{"formula": "Zr2Sc4CoBi2", "sg": "Amm2", "xc": "PBEsol", "calculated electronic band gap [eV]": 0.0}
{"formula": "WPt5Zn4", "sg": "P4/mmm", "xc": "HSE06", "average DOS within approximately ±0.2 eV of the Fermi level [states/eV per atom]": 0.255}
{"formula": "LaIrCu", "sg": "C2/m", "case": "H_i^{×}, 36 atoms/cell", "xc": "PBEsol", "average DOS within approximately ±0.4 eV of the Fermi level [states/eV per atom]": 0.522}
{"formula": "BaSr2Zn", "sg": "C2/m", "xc": "r2SCAN+SOC", "average DOS within approximately ±0.4 eV of the Fermi level [states/eV per atom]": 0.968}
{"formula": "CdZn3Se2Te2 (010)", "sg": "Cm", "case": "thickness t = 4.2 Å", "xc": "r2SCAN", "electron affinity [eV]": 3.1}
{"formula": "rhombohedral perovskite LaCuO3", "case": "Y_La, 1 out of 8", "xc": "r2SCAN", "substitution energy E_sub [eV]": 0.4}
{"formula": "NbW2Mo", "sg": "Fm-3m", "xc": "HSE06", "bulk modulus K [GPa]": 282}
{"formula": "scandium(III) selenide", "sg": "P2_1/m", "xc": "PBEsol", "harmonic mean of the directional hole effective masses [m0]": 0.350, "shear modulus (VRH average) [GPa]": 25.09, "Hill-averaged Young's modulus [GPa]": 62.97, "Poisson's ratio (Voigt–Reuss–Hill average)": 0.255, "longitudinal wave speed cL in a polycrystal [km s⁻¹]": 4.080}
{"formula": "Sn3PtS8", "sg": "R-3m", "case": "Pt_S^{×} (next to 3 Sn), 24 atoms/cell", "xc": "r2SCAN+D3(BJ)", "average outward movement of the atoms coordinating the defect site [Å]": -0.106, "maximum host-atom displacement Δr_max [Å]": 0.166}
{"formula": "In3Ga4P2As5", "sg": "Cm", "xc": "r2SCAN", "V/N [Å^3/atom]": 24}
{"formula": "TaCuZn2 (110)", "sg": "P4/mmm", "case": "thickness t = 5.9 Å", "xc": "r2SCAN", "calculated electronic band gap [eV]": 0.0}
{"formula": "CaAu2GeS2Se2", "sg": "C2", "xc": "PBEsol", "calculated electronic band gap [eV]": 0.9}
{"formula": "ZrIn7S8", "sg": "P1", "case": "middle pair", "xc": "HSE06", "calculated largest gap near EF [eV]": 0.660, "calculated E_LUMO − E_HOMO [eV]": 0.000}
{"formula": "In2Al5P2As5", "sg": "Cm", "case": "V_Al^{×} (site 1 of 5), 42 atoms/cell", "xc": "PBEsol", "calculated largest gap near EF [eV]": 0.863, "calculated E_LUMO − E_HOMO [eV]": 0.000}
{"formula": "B2 NiAl", "sg": "Pm-3m", "case": "Ru substituting for Ni, 1 in 16", "xc": "r2SCAN", "substitution energy E_sub [eV]": -0.1}
{"formula": "Au7Ag3", "sg": "C2/m", "xc": "r2SCAN+rVV10", "average DOS within approximately ±0.4 eV of the Fermi level [states/eV per atom]": 0.252}
{"formula": "CaMg8Y3", "sg": "P3m1", "case": "V_Y^{×} (next to 3 Ca, 12 Mg and 1 Y), 36 atoms per supercell, pure elements as reference", "xc": "r2SCAN", "ΔEf [eV]": 1.7}
{"formula": "NaBC", "sg": "P63/mmc", "case": "Si substituting for B, 1 in 18", "xc": "LAK", "remark": "doubtful: it includes the strain energy of another functional's geometry", "substitution energy E_sub [eV]": 2.4}
{"formula": "MgTi4N5 (001)", "sg": "Immm", "case": "thickness t = 7.5 Å", "xc": "r2SCAN+rVV10", "average DOS within approximately ±0.2 eV of the Fermi level [states/eV per atom]": 0.588}
{"formula": "PdTl2Cl6 (111)", "sg": "Fm-3m", "case": "thickness t = 11.2 Å", "xc": "HSE03", "calculated electronic band gap [eV]": 2.3}
{"formula": "Ag6Zn6Sn", "sg": "C2/m", "case": "Cd_Ag (site 3 of 3), 1 out of 12", "xc": "LDA", "remark": "doubtful: the cells may differ in a second way, such as a distortion that only some of them made, so their differences needn't come from the stated change", "average DOS within approximately ±0.4 eV of the Fermi level [states/eV per atom]": 0.254}
{"formula": "HgZn2SSe2", "sg": "Cm", "case": "I_Se (next to 2 Hg and 2 Zn), 1 out of 12", "xc": "r2SCAN", "calculated largest gap near EF [eV]": 0.858, "calculated E_LUMO − E_HOMO [eV]": 0.000}
{"formula": "Ag2SbF8", "sg": "C2/m", "xc": "r2SCAN", "average DOS within approximately ±0.4 eV of the Fermi level [states/eV per atom]": 0.234}
{"formula": "YFeF6", "sg": "Fm-3m", "xc": "HISS", "calculated electronic band gap [eV]": 6.6}
{"formula": "Cr4AlGeC2 (11-20)", "sg": "P-6m2", "case": "thickness t = 5.7 Å", "xc": "r2SCAN", "average nearest-neighbor distance ⟨dNN⟩ [Å]": 2.083, "vertical distance between the film's topmost and bottommost nuclei [Å]": 4.404, "shortest interatomic contact [Å]": 1.911}
{"formula": "ordered Sr0.5Ca0.5Si2 (100)", "sg": "I-4m2", "case": "thickness t = 10.8 Å", "xc": "r2SCAN", "average nearest-neighbor distance ⟨dNN⟩ [Å]": 2.574, "vertical distance between the film's topmost and bottommost nuclei [Å]": 8.693, "shortest interatomic contact [Å]": 2.278}
{"formula": "LaAuZn2In", "sg": "I-4m2", "xc": "PBEsol", "frequency of the lowest Γ-point optical mode (negative values denote imaginary frequencies) [cm⁻¹]": 64.69}
{"formula": "Mg2YCu2Ge2", "sg": "R-3m", "case": "Sn_Ge, 1 out of 8", "xc": "HSE06", "average DOS within approximately ±0.4 eV of the Fermi level [states/eV per atom]": 0.180}
{"formula": "ordered Sn0.375Si0.125Ge0.5", "sg": "Amm2", "case": "Ge_Sn^{×} (next to 2 Ge and 2 Sn), 32 atoms per supercell, pure elements as reference", "xc": "PBEsol", "ΔEf [eV]": -0.2}
{"formula": "Fr4AuBr3", "sg": "Cmmm", "xc": "PBEsol", "calculated largest gap near EF [eV]": 3.056, "calculated E_LUMO − E_HOMO [eV]": 3.056}
{"formula": "FeCo7", "sg": "Fm-3m", "case": "Mo_Fe, 1 out of 4", "xc": "r2SCAN", "a-axis lattice constant [Å]": 7.072, "average nearest-neighbor distance at the 12-coordinate dopant site [Å]": 2.532, "atomic volume change ΔΩ/Ω0 [%]": 1.014}
{"formula": "WReS3Se", "sg": "Cm", "case": "sheet, 3 layers", "xc": "HISS+SOC", "calculated electronic band gap [eV]": 0.0}